1. face-centered cubic palladium: r²SCANh local spin moment on Pd 0.51 μ_B